crystal & case & functional & remark & mean Br-Cu ICOHP (added Br bonded to 2 Cu) [eV] & mean Br-Cu bond order ICOBI (added Br bonded to 2 Cu) \\
\hline
initially clean Cu(111) after adsorption of 13.7 Br atoms per nm² & A = 0.66 nm² per surface cell & r2SCAN+rVV10 & a rebuilt layer, which a real surface needn't reach; from a provisional projection & -1.92 & 0.32 \\